First-principles data

| compound | space group | case | theory | remark | result |
|---|---|---|---|---|---|
| CaAgAuZn2 | Imm2 | - | DFT-r2SCAN | - | Vzz at the Au nucleus -20.1 ×10²¹ V/m²; asymmetry parameter of the electric field gradient at Au 0.15; Au quadrupolar coupling constant CQ (absolute value) 265 MHz; position of the highest-frequency peak in the gold NQR spectrum 133 MHz |
| C12H2AgBr2N4 | P-1, no. 2 | - | HSE06+SOC | - | intrinsic Seebeck coefficient at room temperature -8 uV/K |
| K5AuP2 | P63/mmc, no. 194 | - | r²SCAN+SOC | The undoped crystal's own electrons and holes change the coefficient by 10 μV/K or more up to 10¹⁸ per cm³ at 600 K and up to 10¹⁹ at 900 K, and the second set's often at heavier doping and lower temperature too. Those values, of which some even have their sign reversed, hang on the gap, and on giving electrons and holes the same relaxation time. r2SCAN usually makes a gap too narrow. HSE06 gives these bands a gap of 1.23 eV | undoped a-axis Seebeck coefficient at 600 K -572 uV/K; undoped a-axis Seebeck coefficient at 900 K -396 uV/K; intrinsic c-axis thermopower at 600 K -716 uV/K; intrinsic c-axis thermopower at 900 K -501 uV/K |
| La5Ag2Sb | I4/mcm, no. 140 | - | DFT-r2SCAN | - | number of electrons in occupied 5s states per Sb atom 1.5; occupied Sb 5s band center relative to the Fermi level -9.44 eV; number of electrons in occupied 5p states per Sb atom 3.7; occupied Sb 5p band center relative to the Fermi level -2.75 eV |
| LiSr8 | I4/mmm, no. 139 | - | DFT-r2SCAN | - | magnetic moment 0.00 μB/atom |
| rhombohedral Ge4As2Te7(0001) grown on rhombohedral AlF3(01-12) | - | - | r²SCAN+rVV10 | - | interface dipole potential step ΔV -0.25 eV |
| Mg4MoPt15 | P4/mmm, no. 123 | - | DFT-r2SCAN | - | Vzz at the Mo nucleus 0.83 ×10²¹ V/m²; Mo quadrupolar coupling constant CQ (absolute value) 0.441 MHz; position of the highest-frequency peak in the molybdenum NQR spectrum 0.132 MHz |
| Mg2NbNi9 | P4/mmm | - | r²SCAN+SOC | - | MAE per unit volume 0.12 MJ/m³; MAE 0.028 meV per magnetic atom |
| Y2CoSb | P21/m, no. 11 | - | DFT-r2SCAN | - | Curie-Weiss temperature θCW 190 K |
| BiZn2VO6 | P-1, no. 2 | point defect Mo_V, defect formation energy minimized over growth conditions | r²SCAN with HSE06 band edges | - | formation energy (charge +1, Fermi level at VBM) -1.99 eV; formation energy (charge 0, Fermi level at VBM) 1.12 eV; formation energy (charge -1, Fermi level at VBM) 4.93 eV |
| FeNi2 | I41/amd | - | r²SCAN+SOC | - | MAE per unit volume -0.24 MJ/m³; MAE -0.017 meV per magnetic atom |
| Mn2N | Cmcm, no. 63 | - | DFT-r2SCAN | - | magnetic moment 0.00 μB/atom |
| LaMn4O(BO3)3 | Cm, no. 8 | - | r²SCAN+U | - | maximum magnon velocity 1.9 km/s |
| Mg6IrPt5 | Cmmm | - | DFT-r2SCAN | - | Vzz at the Ir nucleus 16.9 ×10²¹ V/m²; asymmetry parameter of the electric field gradient at Ir 0.14; Ir quadrupolar coupling constant CQ (absolute value) 334 MHz; position of the highest-frequency peak in the iridium NQR spectrum 168 MHz |
| Zr2IrAl | P21/m, no. 11 | - | DFT-r2SCAN | - | Vzz at the Ir nucleus 18.7 ×10²¹ V/m²; asymmetry parameter of the electric field gradient at Ir 0.24; Ir quadrupolar coupling constant CQ (absolute value) 369 MHz; position of the highest-frequency peak in the iridium NQR spectrum 186 MHz |
| CoIrGaAl | F-43m, no. 216 | - | r²SCAN+SOC | - | MAE per unit volume -9.10 MJ/m³; MAE -2.9 meV per magnetic atom |